{"formula": "Si52N56H16 model of Si-rich a-SiN:H with 13% hydrogen content", "case": "reaction Si-N + H2O → Si-OH + H-N of one molecule with one Si-N bond, at one 1.71 Å bond picked as typical, with the attacked Si bonded to 4 N, and the leaving N to 3 Si at angles of 105° and 117° to the bond, with the molecule beside it, before it reacts", "xc": "r²SCAN+rVV10", "remark": "the glass is a bond-switching model", "distance from the attacked Si to the leaving N [Å]": 1.71, "distance from the attacked Si to the molecule's O [Å]": 3.89, "distance from the molecule's O to the transferred H [Å]": 0.97, "distance from the leaving N to the transferred H [Å]": 4.05}